Calculated properties

## Y2AuP2O in C2/m, (110) surface, 7.7 Å film
HSE06 results
remark: doubtful: it includes the strain energy of another functional's geometry
surface energy per unit area: 1.15 J m⁻²

## Mg₅Bi in R32, (101̄0) slab, 4.8 Å thick film
HSE06 results
remark: doubtful: it includes the strain energy of another functional's geometry
surface energy per unit area: 0.56 J m⁻²